{"formula": "S-doped Σ7 (321)[1̄11] symmetric tilt grain boundary in fcc Cu", "case": "areal solute density 1/0.96 nm⁻²", "xc": "RPBE", "remark": "only its sign in r2SCAN was checked against measurements", "change in ideal work of separation per segregant atom, Rice-Wang thermodynamic model, segregant remaining at its as-fractured site (negative if embrittling) [eV]": -1.26}
{"formula": "O at the (21-31) twin boundary in hcp Ru", "case": "one solute atom per 0.93 nm²", "xc": "DFT-r2SCAN", "remark": "only its sign was checked against measurements; the host has moments that may be an artifact", "Rice-Wang ΔW_sep per solute, most favorable free-surface site on either side of the fracture (< 0 embrittling) [eV]": -2.35, "change in the Griffith work of interfacial separation due to the solute (most stable site on either fracture surface) [J m⁻²]": -0.40}
{"formula": "C at the Σ3 (112)[1-10] symmetric tilt grain boundary in bcc Mo", "case": "one solute atom per 0.73 nm²", "xc": "DFT-r2SCAN", "remark": "only its sign was checked against measurements", "change in ideal work of separation per segregant atom, Rice-Wang thermodynamic model, segregant remaining at its as-fractured site (negative if embrittling) [eV]": 0.04, "Δ(2γ_int), solute left at its as-cleaved site [J m⁻²]": 0.01}
{"formula": "B interstitial at the coincidence-site-lattice interface between RhAl(110) and O-terminated α-SiO₂(0001) (quartz)", "case": "one solute atom per 1.25 nm², with SiO₂ strained 0.9% and -1.1% to fit a 10:6 surface-cell match at 0° rotation", "xc": "DFT-PBEsol", "remark": "the same calculation in r2SCAN missed its lab check; an idealized interface, with no sites tried inside the SiO2; the partner has distorted; a lower structure may exist; the conductor would break within itself first; the fracture surfaces are metastable; the bare oxygen-rich face may have a lower form", "free-surface minus interface segregation energy per solute atom (Rice-Wang, negative = embrittling), with the solute on the RhAl fracture surface [eV]": 0.02}
{"formula": "interstitial N at the coincidence interface of tetragonal MoSi2(110) with N-terminated TiN(111)", "case": "one solute atom per 0.71 nm², with TiN strained 0.9% and 0.6% to fit a 4:9 surface-cell match at 0.1° rotation", "xc": "DFT-r2SCAN", "remark": "this method missed its lab check; an idealized interface, with no sites tried inside the TiN; the fracture surfaces are metastable", "free-surface minus interface segregation energy per solute atom (Rice-Wang, negative = embrittling), with the solute on the MoSi₂ fracture surface [eV]": -0.98, "segregation-induced change in W_sep per unit area (solute staying on the MoSi₂ fracture surface) [J m⁻²]": -0.22}
{"formula": "chlorine at the coincidence-site-lattice interface between copper (111) and tantalum-terminated rock-salt TaN(111)", "case": "one solute atom per 0.72 nm², with TaN strained -2.3% and -2.3% to fit a 13:9 surface-cell match at 13.9° rotation", "xc": "RPBE", "remark": "the same calculation in r2SCAN missed its lab check; an idealized interface, with no sites tried inside the TaN; the partner has distorted; the conductor would break within itself first", "free-surface minus interface segregation energy per solute atom (Rice-Wang, negative = embrittling), with the solute on the TaN fracture surface [eV]": -4.46}
{"formula": "Co at the fcc Rh Σ5 (310)[001] symmetric tilt GB", "case": "areal solute density 1/0.91 nm⁻²", "xc": "RPBE", "remark": "only its sign in r2SCAN was checked against measurements", "Rice-Wang ΔW_sep per solute, most favorable free-surface site on either side of the fracture (< 0 embrittling) [eV]": -0.02}
{"formula": "silicon segregated at the Mo(001)∥TiN(001) coincidence interface", "case": "one solute atom per 0.79 nm², with TiN strained -0.7% and -0.7% to fit a 8:9 surface-cell match at 45° rotation", "xc": "RPBE", "remark": "the same calculation in r2SCAN missed its lab check; an idealized interface, with no sites tried inside the TiN", "Rice-Wang change in work of separation per solute atom, solute on the Mo fracture surface (negative if embrittling) [eV]": -0.04}